Calculated properties

Crystal, Symmetry, Case, Theory, Vacuum work function [eV]
(110)-oriented tetragonal Ba2Zn surface, I4/mmm, slab thickness = 14.3 Å, vdW-DF3-opt1, 2.71